At the DFT-PBEsol level, Br₄CsCu₂Li (space group I222) shows an orientationally averaged electronic relative permittivity εr,∞ of 3.345 and a zero-frequency electronic refractive index (directional average) of 1.829.